Simulation summary

With DFT (r2SCAN), we obtain for orthorhombic PtTi (space group Pnma) an imaginary part of the dielectric constant due to interband transitions at 3 eV of 17 and an imaginary part of the dielectric constant due to interband transitions at 5 eV of 15.

Calculations on Na3Dy3PaS8 (space group R-3m) with DFT (r2SCAN) yield a hole effective mass in the ab plane of 38 m_0.